Calculated properties

SiC [P3m1], B substituting for C (site 1 of 5), 1 in 20 | r²SCAN | lattice constant a 3.084 Å | lattice constant c 12.68 Å | mean distance from the doped site to its 4 nearest neighbours 1.947 Å | change in volume per atom 1.152 %
SnGeO4 [Pmn21, No. 31], Sb-for-Sn substitution, 1 in 4 | PBEsol | lattice constant a 3.085 Å | lattice constant b 9.283 Å | lattice constant c 4.603 Å | mean distance from the doped site to its 6 nearest neighbours 2.037 Å | change in volume per atom 1.799 %